hexagonal BaGeO6Te(10-12) slab (P-6c2); r2SCAN (remark: may be polar); surface energy: 0.91 J/m2
trigonal Ca2O7Rb2Si2 (P-31m); r2SCAN+rVV10; magnetization M: 0.00 μB per atom
monoclinic Ba16Se32SnTi7 (Cm); HSEsol; enthalpy of formation: -1.86 eV atom⁻¹
monoclinic B10Ba4ClF2NaO18 (P21/c); r2SCAN; crystallographic density D_x: 3.91 g/cc; ΔE vs. competing phases: -2 meV/atom; cohesive energy (E_coh): 6.40 eV atom⁻¹